Computed values

five-coordinate site of α-AlF₃(011̄2), ligand transfer F* + TiCl4 → Cl* + TiFCl3, which hands Cl to a top Al atom (originally bonded to 5 F; already with 1 Cl in place of as many F), 1.92 nm² slab cell by r²SCAN+rVV10 (remark: other bonds change too; the ligand ends on another atom) → r(Cl-Al) in the product, atoms meant to bond 3.67 Å